Relaxed structures from a DFT study of interstitial N at the threading edge (a-type) dislocation in GaN (P63mc)

They can include metastable forms and reference structures, such as a clean host or a free molecule. Learned potentials proposed many of the starting structures, and made any amorphous part.

The defect in the dipole's cell (Ga340N341, charge -2, net moment 1 μB), relaxed in r2SCAN:
681
Lattice="27.1075 0 -0.0001 1.6682 27.6389 -0.0003 0 0 10.3674" pbc="T T T"
Ga 19.396 0.188 0.006
Ga 16.009 0.373 0.011
Ga 12.604 0.595 0.008
Ga 9.192 0.78 0.003
Ga 21.093 2.887 0.001
Ga 17.799 2.969 0.004
Ga 14.45 3.145 0.004
Ga 11.02 3.389 0.006
Ga 22.739 5.622 0
Ga 19.535 5.66 0.003
Ga 16.33 5.779 0.001
Ga 21.191 8.402 0.006
Ga 24.3 8.397 0.001
Ga 18.105 8.498 0.008
Ga 15.074 8.677 0.005
Ga 19.697 11.24 0.011
Ga 22.748 11.164 0.004
Ga 16.695 11.43 0.009
Ga 13.728 11.667 0.005
Ga 21.234 13.96 0.011
Ga 18.253 14.182 0.015
Ga 15.275 14.404 0.013
Ga 12.268 14.581 0.006
Ga 19.819 16.912 0.023
Ga 16.845 17.151 0.026
Ga 13.822 17.319 0.016
Ga 7.667 17.391 -0.001
Ga 10.753 17.402 0.007
Ga 18.526 19.879 0.042
Ga 15.46 20.049 0.025
Ga 9.206 20.176 0.004
Ga 12.345 20.151 0.014
Ga 17.354 22.689 0.028
Ga 10.818 22.921 0.007
Ga 14.066 22.854 0.015
Ga 22.714 25.026 0.008
Ga 19.267 25.238 0.023
Ga 15.863 25.462 0.015
Ga 9.193 25.648 0.002
Ga 12.504 25.632 0.008
Ga 10.092 6.479 0.072
N 22.289 21.293 0.13
Ga 20.698 22.459 0.136
Ga 21.441 19.524 0.166
N 24.116 19.488 1.823
N 2.076 5.792 1.949
N 5.321 6.007 1.932
N 9.964 6.382 1.935
N 24.296 8.402 1.946
N 27.393 8.495 1.941
N 3.336 8.686 1.933
N 15.07 8.697 1.95
N 6.263 8.985 1.892
N 12.13 8.981 1.924
N 9.209 9.244 1.869
N 22.747 11.171 1.941
N 25.798 11.222 1.933
N 19.703 11.251 1.949
N 1.701 11.413 1.931
N 4.667 11.674 1.922
N 13.738 11.686 1.943
N 7.669 11.887 1.919
N 10.752 11.893 1.923
N 24.271 13.93 1.92
N 21.237 13.964 1.94
N 27.259 14.134 1.922
N 3.126 14.389 1.927
N 6.137 14.586 1.93
N 12.28 14.601 1.944
N 9.21 14.654 1.936
N 22.762 16.598 1.892
N 25.714 16.828 1.898
N 1.567 17.112 1.917
N 4.589 17.303 1.931
N 7.663 17.404 1.941
N 10.754 17.414 1.949
N 27.018 19.825 1.891
N 2.952 20 1.923
N 6.065 20.124 1.94
N 24.724 22.351 1.914
N 28.097 22.589 1.931
N 4.294 22.759 1.943
N 2.47 25.32 1.95
N 22.729 0.128 1.965
N 19.397 0.169 1.974
N 26.102 0.239 1.958
N 2.389 0.408 1.959
N 16.001 0.356 1.974
N 5.789 0.581 1.965
N 12.602 0.563 1.974
N 9.192 0.748 1.979
N 21.092 2.875 1.963
N 24.376 2.884 1.959
N 0.595 2.991 1.957
N 17.798 2.954 1.968
N 14.445 3.127 1.97
N 3.965 3.158 1.96
N 7.405 3.382 1.96
N 11.022 3.354 1.977
N 22.737 5.618 1.956
N 19.533 5.659 1.96
N 25.951 5.661 1.953
N 16.326 5.779 1.961
N 13.109 5.98 1.958
N 21.19 8.409 1.952
N 18.105 8.511 1.954
N 16.705 11.45 1.953
N 18.263 14.199 1.957
N 15.286 14.424 1.954
N 19.817 16.924 1.963
N 16.845 17.168 1.967
N 13.824 17.334 1.958
N 18.499 19.883 1.979
N 15.443 20.055 1.969
N 9.204 20.178 1.951
N 12.339 20.155 1.96
N 20.563 22.473 2.037
N 17.303 22.68 1.982
N 14.049 22.845 1.972
N 7.567 22.88 1.955
N 10.811 22.91 1.964
N 22.706 24.996 1.98
N 26.161 25.128 1.954
N 19.237 25.243 1.984
N 15.851 25.441 1.977
N 5.841 25.489 1.957
N 9.188 25.623 1.967
N 12.5 25.611 1.973
N 21.446 19.565 2.063
Ga 22.994 21.085 2.308
Ga 25.645 18.661 2.521
Ga 26.48 21.602 2.542
Ga 19.431 2.018 2.596
Ga 22.733 1.978 2.591
Ga 26.064 2.077 2.589
Ga 2.319 2.24 2.592
Ga 16.079 2.189 2.599
Ga 5.708 2.406 2.609
Ga 12.681 2.405 2.6
Ga 9.206 2.631 2.607
Ga 21.125 4.717 2.595
Ga 24.356 4.726 2.592
Ga 0.499 4.827 2.59
Ga 17.895 4.797 2.596
Ga 3.75 4.989 2.592
Ga 14.644 4.963 2.589
Ga 11.328 5.205 2.566
Ga 19.616 7.498 2.6
Ga 22.743 7.456 2.596
Ga 25.876 7.498 2.593
Ga 1.881 7.623 2.591
Ga 16.52 7.617 2.6
Ga 4.929 7.816 2.592
Ga 13.476 7.806 2.594
Ga 10.554 8.093 2.558
Ga 21.205 10.24 2.599
Ga 24.288 10.232 2.592
Ga 18.147 10.347 2.603
Ga 27.359 10.326 2.588
Ga 3.27 10.52 2.584
Ga 15.141 10.54 2.599
Ga 6.227 10.806 2.583
Ga 12.175 10.791 2.59
Ga 9.214 10.999 2.588
Ga 22.748 12.991 2.592
Ga 25.816 13.042 2.582
Ga 19.693 13.077 2.604
Ga 1.711 13.246 2.579
Ga 16.709 13.291 2.605
Ga 4.687 13.496 2.583
Ga 13.731 13.514 2.6
Ga 7.688 13.684 2.588
Ga 10.732 13.69 2.596
Ga 24.292 15.733 2.569
Ga 21.216 15.773 2.597
Ga 18.266 16.038 2.615
Ga 27.269 15.964 2.567
Ga 3.131 16.222 2.577
Ga 15.288 16.26 2.609
Ga 6.149 16.404 2.587
Ga 12.27 16.42 2.603
Ga 9.21 16.47 2.594
Ga 22.768 18.355 2.579
Ga 1.479 18.949 2.563
Ga 16.927 19.011 2.618
Ga 4.537 19.132 2.579
Ga 7.645 19.231 2.59
Ga 10.765 19.242 2.599
Ga 13.867 19.165 2.609
Ga 18.921 21.698 2.596
Ga 2.689 21.814 2.566
Ga 15.64 21.884 2.602
Ga 5.959 21.952 2.582
Ga 9.195 22.011 2.592
Ga 12.414 21.988 2.6
Ga 20.895 24.225 2.605
Ga 24.468 24.163 2.562
Ga 27.919 24.406 2.568
Ga 17.497 24.501 2.6
Ga 4.195 24.584 2.581
Ga 7.541 24.718 2.589
Ga 14.138 24.682 2.601
Ga 10.839 24.751 2.596
Ga 22.721 26.867 2.591
Ga 26.107 26.964 2.585
Ga 2.399 27.148 2.586
Ga 19.323 27.064 2.596
Ga 5.792 27.321 2.593
Ga 15.924 27.275 2.601
Ga 9.188 27.475 2.596
Ga 12.529 27.464 2.598
Ga 6.846 5.074 2.693
Ga 7.815 8.328 2.698
Ga 19.894 18.761 2.663
N 25.684 18.611 4.446
N 23.179 21.11 4.415
N 26.06 2.099 4.549
N 24.352 4.736 4.546
N 0.486 4.838 4.542
N 3.736 5.003 4.537
N 14.671 4.965 4.545
N 6.943 5.172 4.516
N 11.405 5.187 4.526
N 19.619 7.492 4.545
N 22.741 7.453 4.542
N 25.87 7.494 4.536
N 1.867 7.613 4.529
N 16.531 7.605 4.543
N 4.903 7.796 4.515
N 13.503 7.789 4.534
N 7.826 8.058 4.499
N 10.607 8.125 4.474
N 21.2 10.228 4.54
N 24.289 10.221 4.533
N 18.14 10.33 4.544
N 27.365 10.312 4.527
N 3.278 10.504 4.522
N 15.138 10.521 4.542
N 6.244 10.764 4.512
N 12.177 10.784 4.521
N 9.214 10.964 4.504
N 22.745 12.975 4.529
N 25.827 13.023 4.517
N 19.677 13.056 4.541
N 1.729 13.225 4.518
N 16.7 13.274 4.548
N 4.705 13.473 4.521
N 13.722 13.498 4.539
N 7.699 13.665 4.519
N 10.728 13.671 4.527
N 21.201 15.747 4.527
N 24.299 15.707 4.496
N 27.287 15.936 4.502
N 3.147 16.2 4.518
N 6.161 16.389 4.526
N 12.266 16.405 4.543
N 9.213 16.458 4.534
N 22.761 18.326 4.486
N 1.491 18.926 4.505
N 4.543 19.122 4.526
N 7.649 19.225 4.538
N 10.767 19.235 4.547
N 26.486 21.605 4.514
N 2.686 21.821 4.53
N 5.959 21.96 4.542
N 24.46 24.21 4.539
N 27.916 24.437 4.534
N 4.194 24.609 4.544
N 2.397 27.179 4.547
N 19.43 2.041 4.56
N 22.734 1.999 4.554
N 16.086 2.215 4.56
N 2.311 2.266 4.55
N 5.711 2.44 4.567
N 12.693 2.433 4.566
N 9.215 2.668 4.58
N 21.126 4.726 4.55
N 17.903 4.805 4.551
N 18.27 16.03 4.558
N 15.284 16.242 4.552
N 19.923 18.774 4.597
N 16.934 18.993 4.567
N 13.869 19.153 4.557
N 18.87 21.688 4.574
N 15.634 21.884 4.569
N 9.196 22.016 4.551
N 12.414 21.99 4.559
N 20.912 24.308 4.578
N 17.491 24.532 4.574
N 7.544 24.737 4.553
N 14.136 24.701 4.568
N 10.84 24.765 4.56
N 22.719 26.9 4.565
N 26.105 26.991 4.551
N 19.324 27.105 4.565
N 5.792 27.349 4.555
N 15.924 27.307 4.567
N 9.191 27.501 4.564
N 12.529 27.489 4.568
Ga 25.718 16.815 5.144
Ga 24.131 19.485 5.075
Ga 26.995 19.804 5.139
Ga 24.617 22.326 5.089
Ga 28.068 22.602 5.147
Ga 22.729 0.147 5.18
Ga 19.397 0.192 5.19
Ga 26.099 0.261 5.177
Ga 2.388 0.442 5.181
Ga 16.002 0.384 5.196
Ga 5.788 0.626 5.192
Ga 12.603 0.595 5.192
Ga 9.191 0.782 5.19
Ga 21.094 2.887 5.184
Ga 24.378 2.899 5.18
Ga 0.595 3.012 5.178
Ga 17.801 2.97 5.187
Ga 14.453 3.146 5.188
Ga 3.965 3.193 5.177
Ga 11.031 3.386 5.193
Ga 7.391 3.473 5.203
Ga 22.739 5.621 5.184
Ga 19.537 5.66 5.186
Ga 25.952 5.665 5.179
Ga 2.076 5.792 5.175
Ga 16.337 5.779 5.185
Ga 5.34 6.002 5.166
Ga 13.15 5.979 5.183
Ga 21.191 8.402 5.189
Ga 24.299 8.396 5.185
Ga 18.105 8.499 5.192
Ga 27.398 8.485 5.181
Ga 3.341 8.667 5.176
Ga 15.074 8.679 5.19
Ga 6.308 8.913 5.179
Ga 12.14 8.974 5.179
Ga 9.165 9.167 5.174
Ga 19.695 11.239 5.195
Ga 22.748 11.161 5.187
Ga 25.809 11.21 5.181
Ga 1.718 11.393 5.175
Ga 16.696 11.433 5.194
Ga 4.694 11.638 5.176
Ga 13.726 11.668 5.189
Ga 7.676 11.85 5.173
Ga 10.733 11.859 5.184
Ga 24.279 13.921 5.177
Ga 21.231 13.953 5.193
Ga 27.275 14.116 5.167
Ga 18.258 14.19 5.2
Ga 3.146 14.364 5.171
Ga 15.274 14.405 5.198
Ga 6.152 14.561 5.178
Ga 9.209 14.634 5.183
Ga 12.267 14.579 5.192
Ga 22.766 16.599 5.181
Ga 19.842 16.927 5.219
Ga 1.573 17.091 5.161
Ga 16.847 17.153 5.209
Ga 4.596 17.286 5.174
Ga 13.822 17.317 5.202
Ga 7.666 17.391 5.183
Ga 10.752 17.401 5.192
Ga 21.552 19.614 5.202
Ga 18.523 19.877 5.244
Ga 2.939 19.992 5.165
Ga 15.459 20.045 5.211
Ga 6.061 20.122 5.178
Ga 12.344 20.15 5.198
Ga 9.204 20.176 5.188
Ga 17.299 22.7 5.219
Ga 4.283 22.775 5.17
Ga 7.565 22.895 5.182
Ga 10.813 22.921 5.191
Ga 14.054 22.855 5.2
Ga 22.708 25.025 5.192
Ga 26.144 25.136 5.167
Ga 2.46 25.347 5.173
Ga 19.231 25.285 5.216
Ga 5.839 25.519 5.181
Ga 15.853 25.469 5.199
Ga 9.191 25.649 5.187
Ga 12.5 25.633 5.193
Ga 10.198 6.467 5.268
Ga 20.408 22.607 5.311
N 24.18 19.464 7.009
N 22.729 0.127 7.148
N 26.1 0.234 7.141
N 2.389 0.409 7.142
N 21.093 2.874 7.147
N 24.376 2.883 7.143
N 0.593 2.988 7.141
N 3.963 3.159 7.144
N 22.736 5.619 7.14
N 19.536 5.66 7.144
N 25.946 5.66 7.137
N 2.062 5.789 7.135
N 16.335 5.78 7.145
N 5.26 6.007 7.116
N 13.135 5.977 7.144
N 10.06 6.382 7.108
N 21.19 8.411 7.135
N 24.294 8.403 7.13
N 18.107 8.514 7.138
N 27.388 8.496 7.125
N 3.321 8.693 7.115
N 15.074 8.701 7.133
N 6.279 8.96 7.101
N 12.134 8.988 7.104
N 9.151 9.173 7.083
N 22.747 11.175 7.125
N 25.798 11.224 7.118
N 19.705 11.257 7.134
N 1.702 11.414 7.115
N 16.709 11.459 7.137
N 4.681 11.663 7.112
N 13.737 11.69 7.126
N 7.667 11.877 7.101
N 10.734 11.87 7.111
N 24.271 13.937 7.105
N 21.24 13.975 7.123
N 27.262 14.129 7.104
N 18.275 14.22 7.141
N 3.132 14.385 7.112
N 15.289 14.428 7.138
N 6.141 14.582 7.114
N 9.21 14.65 7.12
N 12.276 14.594 7.129
N 22.765 16.618 7.091
N 25.725 16.815 7.074
N 1.572 17.109 7.102
N 16.855 17.175 7.149
N 4.593 17.302 7.114
N 13.829 17.332 7.142
N 7.666 17.403 7.124
N 10.756 17.412 7.133
N 21.554 19.757 7.124
N 27.038 19.82 7.074
N 2.961 20.002 7.105
N 6.069 20.125 7.123
N 9.207 20.178 7.135
N 12.344 20.154 7.144
N 24.695 22.339 7.074
N 20.552 22.501 7.147
N 28.101 22.594 7.106
N 4.297 22.763 7.126
N 7.568 22.883 7.138
N 10.812 22.912 7.148
N 26.156 25.115 7.134
N 2.47 25.32 7.133
N 5.845 25.499 7.141
N 19.397 0.169 7.158
N 16.002 0.355 7.159
N 5.797 0.613 7.155
N 12.604 0.562 7.158
N 9.192 0.759 7.164
N 17.8 2.954 7.152
N 14.45 3.126 7.154
N 11.034 3.353 7.162
N 7.421 3.458 7.164
N 19.855 16.977 7.153
N 18.523 19.9 7.172
N 15.458 20.054 7.154
N 17.308 22.682 7.17
N 14.051 22.844 7.157
N 22.711 24.998 7.163
N 19.238 25.246 7.173
N 15.85 25.441 7.16
N 9.188 25.629 7.151
N 12.499 25.613 7.157
Ga 27.278 15.954 7.749
Ga 22.767 18.394 7.721
Ga 25.693 18.629 7.712
Ga 1.498 18.946 7.748
Ga 23.278 21.049 7.662
Ga 26.514 21.597 7.706
Ga 2.697 21.815 7.746
Ga 24.471 24.168 7.748
Ga 19.432 2.018 7.781
Ga 22.734 1.978 7.775
Ga 26.064 2.075 7.772
Ga 2.323 2.242 7.774
Ga 16.082 2.188 7.785
Ga 12.685 2.402 7.785
Ga 5.74 2.471 7.787
Ga 9.197 2.652 7.785
Ga 21.126 4.717 7.779
Ga 24.354 4.725 7.776
Ga 0.494 4.826 7.774
Ga 17.9 4.797 7.781
Ga 3.751 4.989 7.779
Ga 14.659 4.961 7.778
Ga 11.368 5.194 7.771
Ga 7.018 5.322 7.841
Ga 19.617 7.499 7.784
Ga 22.742 7.457 7.78
Ga 25.874 7.498 7.776
Ga 1.876 7.62 7.774
Ga 16.522 7.619 7.784
Ga 4.915 7.813 7.764
Ga 13.478 7.809 7.776
Ga 7.802 7.992 7.825
Ga 10.562 8.104 7.754
Ga 21.206 10.243 7.783
Ga 24.288 10.234 7.776
Ga 27.36 10.327 7.771
Ga 18.149 10.351 7.787
Ga 3.273 10.521 7.767
Ga 15.143 10.545 7.782
Ga 6.247 10.763 7.766
Ga 12.174 10.793 7.776
Ga 9.19 10.942 7.76
Ga 22.749 12.995 7.776
Ga 25.816 13.044 7.766
Ga 19.696 13.084 7.788
Ga 1.714 13.244 7.763
Ga 16.717 13.303 7.788
Ga 4.694 13.485 7.766
Ga 13.733 13.516 7.785
Ga 7.69 13.671 7.771
Ga 10.726 13.674 7.777
Ga 24.297 15.74 7.759
Ga 21.222 15.783 7.789
Ga 18.291 16.068 7.796
Ga 3.137 16.217 7.76
Ga 15.298 16.264 7.794
Ga 6.153 16.4 7.77
Ga 12.272 16.416 7.786
Ga 9.212 16.466 7.778
Ga 19.985 18.849 7.804
Ga 16.948 19.013 7.808
Ga 4.545 19.131 7.763
Ga 7.649 19.23 7.773
Ga 10.769 19.241 7.783
Ga 13.876 19.165 7.792
Ga 18.927 21.707 7.818
Ga 15.643 21.884 7.796
Ga 5.962 21.953 7.764
Ga 9.196 22.012 7.776
Ga 12.415 21.988 7.785
Ga 20.915 24.236 7.804
Ga 27.923 24.408 7.753
Ga 17.496 24.505 7.793
Ga 4.199 24.589 7.764
Ga 7.542 24.721 7.773
Ga 14.138 24.682 7.786
Ga 10.838 24.754 7.78
Ga 22.724 26.871 7.778
Ga 26.107 26.96 7.764
Ga 2.401 27.149 7.768
Ga 19.324 27.066 7.792
Ga 5.802 27.338 7.775
Ga 15.925 27.274 7.787
Ga 9.187 27.486 7.779
Ga 12.527 27.469 7.781
N 22.73 18.393 9.641
N 25.702 18.6 9.634
N 23.473 21.218 9.61
N 19.429 2.04 9.744
N 22.735 2.003 9.738
N 26.063 2.106 9.732
N 16.086 2.21 9.746
N 2.313 2.268 9.734
N 5.708 2.436 9.746
N 21.125 4.726 9.734
N 24.352 4.738 9.73
N 0.487 4.841 9.727
N 17.9 4.805 9.736
N 3.739 5.003 9.73
N 14.661 4.967 9.734
N 6.957 5.164 9.71
N 11.371 5.203 9.731
N 19.619 7.492 9.729
N 22.741 7.454 9.726
N 25.871 7.496 9.72
N 1.87 7.615 9.714
N 16.532 7.604 9.726
N 4.91 7.79 9.699
N 13.505 7.789 9.715
N 7.862 8.028 9.712
N 10.616 8.126 9.667
N 21.201 10.229 9.724
N 24.289 10.223 9.716
N 18.141 10.33 9.727
N 27.364 10.314 9.71
N 3.28 10.501 9.707
N 15.138 10.519 9.724
N 6.252 10.759 9.698
N 12.179 10.784 9.707
N 9.217 10.983 9.676
N 22.745 12.978 9.712
N 25.824 13.029 9.701
N 19.681 13.059 9.724
N 1.73 13.222 9.703
N 16.697 13.269 9.729
N 4.707 13.47 9.704
N 13.722 13.497 9.723
N 7.699 13.667 9.703
N 10.73 13.676 9.709
N 24.293 15.724 9.682
N 21.206 15.756 9.714
N 27.292 15.931 9.686
N 18.255 16.015 9.734
N 3.15 16.198 9.701
N 15.281 16.241 9.736
N 6.162 16.389 9.709
N 12.266 16.407 9.726
N 9.214 16.459 9.717
N 19.895 18.736 9.736
N 1.5 18.925 9.689
N 4.548 19.121 9.709
N 7.651 19.225 9.721
N 10.768 19.236 9.73
N 13.869 19.155 9.739
N 26.557 21.613 9.68
N 2.707 21.822 9.71
N 5.966 21.96 9.725
N 9.2 22.016 9.734
N 12.42 21.991 9.744
N 24.5 24.246 9.722
N 27.929 24.444 9.719
N 4.198 24.61 9.726
N 7.546 24.737 9.737
N 10.843 24.765 9.743
N 22.726 26.905 9.749
N 26.115 27.012 9.73
N 2.401 27.184 9.73
N 5.792 27.348 9.737
N 9.193 27.499 9.748
N 12.689 2.436 9.751
N 9.211 2.663 9.762
N 16.929 18.99 9.751
N 18.93 21.693 9.779
N 15.651 21.886 9.757
N 20.937 24.284 9.767
N 17.501 24.529 9.759
N 14.14 24.7 9.751
N 19.33 27.087 9.755
N 15.926 27.304 9.752
N 12.53 27.488 9.752
Ga 7.38 3.462 10.348
Ga 5.363 5.991 10.323
Ga 6.336 8.901 10.322
Ga 9.169 9.191 10.312
Ga 22.762 16.643 10.347
Ga 25.727 16.807 10.339
Ga 1.577 17.089 10.345
Ga 24.151 19.451 10.291
Ga 27.009 19.803 10.328
Ga 24.833 22.415 10.342
Ga 28.112 22.611 10.34
Ga 22.732 0.152 10.364
Ga 26.106 0.272 10.361
Ga 2.39 0.444 10.363
Ga 5.787 0.622 10.363
Ga 24.38 2.901 10.364
Ga 0.598 3.016 10.361
Ga 3.968 3.192 10.354
Ga 25.953 5.667 10.363
Ga 2.08 5.794 10.354
Ga 13.126 5.984 10.365
Ga 27.4 8.486 10.363
Ga 3.351 8.663 10.357
Ga 12.143 8.971 10.366
Ga 25.808 11.213 10.363
Ga 1.72 11.391 10.358
Ga 4.699 11.633 10.351
Ga 7.678 11.853 10.352
Ga 10.737 11.865 10.36
Ga 24.275 13.932 10.36
Ga 27.277 14.113 10.353
Ga 3.148 14.362 10.354
Ga 6.152 14.562 10.36
Ga 9.21 14.635 10.365
Ga 4.598 17.286 10.358
Ga 2.947 19.992 10.351
Ga 6.064 20.122 10.363
Ga 4.294 22.777 10.355
Ga 7.569 22.895 10.366
Ga 26.167 25.171 10.356
Ga 2.469 25.354 10.357
Ga 5.841 25.519 10.363
